| Formula | Symmetry | Theory | Result |
|---|---|---|---|
| Ni1 O4 Pt1 Zn1 | Imma | r2SCAN+U shifted to the HSE06 gap | long-wavelength index of refraction 2.28; ion-clamped dielectric constant 5.18; optical constant n at 589 nm 2.37; optical birefringence (λ → ∞) 0.135; birefringence at 589 nm 0.144; absorption threshold for vertical transitions at α = 1 μm⁻¹ 3.16 eV |
| Fe1 O6 Pd1 Te1 | C2 | HSE06 | computed minimum vertical gap between the valence and conduction bands 1.35 eV; computed Eg^SOC 1.34 eV |